{"formula": "TaNi3", "sg": "Pm-3n", "case": "point defect Nb_Ta, 1-in-8 replacement", "xc": "HSE06", "substitution energy E_sub [eV]": 0.22}
{"formula": "low-temperature orthorhombic NaCN(0 0 1) surface", "sg": "Pmmn", "case": "14.6 Å slab", "xc": "HSE06", "calculated E_g [eV]": 6.08}
{"formula": "ε-FeSi", "case": "point defect Rh_Fe, 1-in-32 replacement", "xc": "PBEsol", "remark": "doubtful", "substitution energy E_sub [eV]": -0.07}
{"formula": "Hg2Zn3S4Se", "sg": "Cm", "case": "(010) surface, 5.9 Å film", "xc": "BEEF-vdW", "ionization potential [eV]": 6.07}